Simulation summary

## alpha-quartz SiO2 [P3221], interstitial H next to interstitial O, in its lowest form at each charge
HSE06 results
remark: the supercell may bias an open shell's anisotropy; not checked against measurements
formation energy sensitivity to equibiaxial tensile strain in the (001) plane for the defect with charge 0, ∂E_form/∂ε: -98 meV/%
dE_f/dε for uniaxial stress ∥ [100] (ε > 0 in tension, q = 0, min. over orientations): -53 meV/%
highest slope of formation energy vs. tensile strain among defect orientations, uniaxial stress along [100], charge 0: -39 meV/%